First-principles data

## third transition state in the aqueous cleavage of the B-N bond of B(NH2)(OH)-NHB(NH2)2 (a cluster model of boron nitride) by water (helped by H3PO4), 3 further explicit waters, etchant at 1 mol/L, associative path; at this point: H transfer
ωB97M-V/SMD//B3LYP-D4 results
Wiberg bond index of the B–N bond to the leaving group: 0.70
net atomic charge of the boron centre from intrinsic atomic orbitals: 0.85 e
IAO-derived partial atomic charge on the N being displaced: -0.81 e